Calculated properties

When Ba2InBi5 [I4mm] is calculated with HSE03+SOC, the theoretical E<sub>g</sub> is 0.0 eV.

When Ge<sub>2</sub>SiN<sub>4</sub> [Fd-3m] (-1.5% biaxial strain in the (001) plane) is calculated with DFT-PBEsol, the theoretical E<sub>g</sub> is 1.5 eV.

We ran WC on intermetallic TaFe<sub>6</sub>Zn [P4/mmm] and found that its theoretical E<sub>g</sub> is 0.0 eV.

When AgSe2Br6 [P-1] (at 1 GPa) is calculated with r²SCAN+D3(BJ), the theoretical E<sub>g</sub> is 0.0 eV.

We ran WC on Ti10Zn8AlGa [I4/mmm] and found that its theoretical E<sub>g</sub> is 0.0 eV.

We ran HISS on C<sub>4</sub>H<sub>14</sub>Br<sub>2</sub>CoN<sub>2</sub>O<sub>6</sub> [P2<sub>1</sub>/c] and found that its theoretical E<sub>g</sub> is 5.8 eV.

We ran DFT-HSE06 on titanium rhodium cobalt germanide (TiRhCoGe) [R3m] (+1.6% biaxial strain in the (0001) plane) and found that its theoretical E<sub>g</sub> is 0.8 eV.

We ran AM05 on ordered In<sub>0.75</sub>Ga<sub>0.25</sub>As<sub>0.5</sub>Sb<sub>0.5</sub> [Amm2] (+2% biaxial strain in the (010) plane, other dimensions held) and found that its theoretical E<sub>g</sub> is 0.0 eV.

We ran PBEsol+DMFT on iron vanadium indium nitride (FeV<sub>2</sub>InN) [P4/mmm] and found that its theoretical E<sub>g</sub> is 0.0 eV.

When zinc tungsten nitride (ZnWN<sub>2</sub>) [P6<sub>3</sub>mc] is calculated with PBEsol+SOC, the theoretical E<sub>g</sub> is 0.0 eV.

We ran DFT-HSE06 on ordered Ge<sub>0.5</sub>Sn<sub>0.5</sub>Hf<sub>2</sub>C<sub>2</sub> [I-4] and found that its theoretical E<sub>g</sub> is 1.1 eV.

When intermetallic MoPt<sub>5</sub> [P4/mmm] is calculated with DFT (LDA), the theoretical E<sub>g</sub> is 0.0 eV.

We ran DFT-HSE06 on ordered Cs<sub>1.5</sub>Na<sub>0.5</sub>PdH<sub>2</sub> [Amm2] and found that its theoretical E<sub>g</sub> is 0.9 eV.

When intermetallic Mg<sub>3</sub>Ni<sub>2</sub>PdGa<sub>3</sub> [P-6] (+2% uniaxial strain along [11-20]) is calculated with DFT-HSE06, the theoretical E<sub>g</sub> is 0.0 eV.

When AgAsSeS [R3m] is calculated with HSEsol, the theoretical E<sub>g</sub> is 0.6 eV.

When Pb2CaB6O12 [R-3] (-0.75% biaxial strain in the (0001) plane) is calculated with revM11, the theoretical E<sub>g</sub> is 10.7 eV.

We ran DFT (LDA) on Ta4FeZn [P4/mmm] and found that its theoretical E<sub>g</sub> is 0.0 eV.

When B2SbAs [Cm] is calculated with evGW0@r²SCAN, the theoretical E<sub>g</sub> is 1.3 eV.

We ran HSEsol on intermetallic CoPd<sub>3</sub>In<sub>2</sub> [Cm] (on the lattice of CoCu3In2) and found that its theoretical E<sub>g</sub> is 0.0 eV.

When intermetallic VRu<sub>2</sub>Zn [Fm-3m] is calculated with DFT-HSE06, the theoretical E<sub>g</sub> is 0.0 eV.

We ran LC-ωPBE on NaHO [P4/nmm] and found that its theoretical E<sub>g</sub> is 10.8 eV.

We ran DD-PBE0 on cesium ytterbium bromide (CsYbBr<sub>3</sub>) [Pm-3m] (remark: 4f levels left out) and found that its theoretical E<sub>g</sub> is 6.9 eV.

When intermetallic MnFe<sub>2</sub>Co<sub>4</sub>Pt<sub>2</sub> [P3m1] (+1% biaxial strain in the (0001) plane) is calculated with HISS, the theoretical E<sub>g</sub> is 0.0 eV.

We ran DFT (LDA) on magnesium silver fluoride (MgAg<sub>2</sub>F<sub>8</sub>) [I422] and found that its theoretical E<sub>g</sub> is 1.3 eV.